{"compound": "hydrogen interstitial (H_i) in a-InGaZnO₄ quenched at a rate of 270 K/ps", "system": "number of atoms: 168, sample index: 1", "method": "HSE06 + transition-state theory with r2SCAN prefactors", "remark": "a learned potential made the glass; the activation energy is too high, to judge by measurements", "lg(D_0 / cm² s⁻¹), charge state +1, Arrhenius fit over 100–400 °C": -0.9}
{"compound": "V_O defect in amorphous In-Ga-Zn oxide, In/Ga/Zn = 3/2/1", "system": "number of atoms: 174, sample index: 8", "method": "HISS + transition-state theory with r2SCAN prefactors", "remark": "a learned potential made the glass; not checked against measurements", "lg(D_0 / cm² s⁻¹), charge state +2, Arrhenius fit over 100–400 °C": -1.0}